Simulation summary

With DFT-PBEsol, we obtain for TiV4Mo (space group F-43m, no. 216) a Hill-averaged shear modulus GH of 34.71 GPa, an aggregate Young's modulus Y (VRH) of 98.35 GPa, a c11 of 250.1 GPa, a c12 of 170.0 GPa, a c44 of 31.54 GPa and a VRH Poisson's ratio of 0.417.

Calculations on Ni2CuSn4 (space group R-3m, no. 166) ((0001) plane strained biaxially by -1%) with DFT-r2SCAN yield an out-of-plane strain normal to (0001) of 0.845 %.

Experimentally, unstrained InS (orthorhombic, Pnnm) has an electron mass of 0.4 m_e. With DFT-r2SCAN, we obtain for InS (space group Pnnm, no. 58) (under uniaxial strain of -1.5% in the [100] direction) an electron effective mass m* of 0.35 m0.

With DSH, we obtain for SiSe2 (space group Ibam, no. 72) (at 4 gigapascals) an E_onset (α = 10 μm⁻¹) of 4.034 eV, an optical reflectivity at a wavelength of 589 nm of 19.25 %, an optical constant n at 589 nm of 2.563, an optical extinction coefficient at a wavelength of 589 nm of 0.000, an optical constant n at 193 nm of 3.050 and an optical extinction coefficient at a wavelength of 193 nm of 1.637.

Calculations on InSbO2 (space group R-3m) with DFT-r2SCAN yield a unit-cell parameter a of 3.312 Å, a lattice parameter c of 20.21 Å, a mass density of 6.967 g/cc and an average distance from each atom to its closest neighbor of 2.221 Å.

With HISS, we obtain for PtCoNi2Si8 (space group R-3m, no. 166) (at 6 gigapascals) a mean density of states in a window of roughly ±0.4 eV centred on EF of 0.114 states/eV per atom.

With DFT-PBEsol, we obtain for Sn2BAs (space group Cmcm, no. 63) an E_form of 0.3 eV atom⁻¹.

With HISS, we obtain for BaEuAg2Cu2Ge4 (space group C222, no. 21) a calculated electronic band gap of 0.0 eV.